Computed values

monoclinic PbSrO2 in C2/c, no. 15 was studied in r2SCAN, harmonic, where its lowest optical phonon frequency ω_opt(Γ) in r2SCAN (< 0 if imaginary) equals 53 1/cm, its frequency of the top phonon branch at Γ at the r2SCAN level, ignoring LO-TO splitting equals 380 1/cm, its min. cell-doubling phonon freq. (r2SCAN, imaginary as negative) equals -22 1/cm, its frequency of the most unstable phonon mode from r2SCAN (negative, or 0 if all modes are stable) equals -22 1/cm and its highest frequency in the r²SCAN phonon dispersion equals 500 1/cm. orthorhombic Ru6Zr5Mg in Immm, no. 71 was studied in r2SCAN, harmonic, where its lowest optical phonon frequency ω_opt(Γ) in r2SCAN (< 0 if imaginary) equals 116 1/cm, its frequency of the top phonon branch at Γ at the r2SCAN level, ignoring LO-TO splitting equals 294 1/cm, its min. cell-doubling phonon freq. (r2SCAN, imaginary as negative) equals 66 1/cm, its frequency of the most unstable phonon mode from r2SCAN (negative, or 0 if all modes are stable) equals 0 1/cm, its highest frequency in the r²SCAN phonon dispersion equals 310 1/cm and its mode-averaged phonon frequency ω_avg from the r2SCAN meta-GGA equals 180 1/cm.